Calculated properties

Compound; System; Functional; Remark; Em(Al_i) along [2-1-10], interstitial or interstitialcy [eV]; Em(Al_i) along [01-10], interstitial or interstitialcy [eV]
Al diffusion along the coincidence interface of Ru(0001) with Si-terminated 3C-SiC(111); matched at 4:3 surface cells, rotated by 30°, SiC strained by 1.4% and 1.4%; r2SCAN; "this method missed its lab check; an idealized interface; metastable, as the host can rebuild around the defect"; 0.93; 0.93